{"formula": "Sn-alloyed SrHfO3 perovskite with 6 Sn on the Hf sublattice per 8 formula units", "case": "one quasirandom cell at its zero-stress lattice parameters, P-1 space group, pseudocubic axes ordered a ≤ b ≤ c", "xc": "PBEsol on r²SCAN+rVV10 geometries", "remark": "not checked against measurements", "mean Born effective charge of Hf along a [e]": 5.48, "mean Born effective charge of Hf along b [e]": 5.48, "mean Born effective charge of Hf along c [e]": 5.72, "mean Born effective charge of O along a [e]": -2.37, "mean Born effective charge of O along b [e]": -2.39, "mean Born effective charge of O along c [e]": -2.40}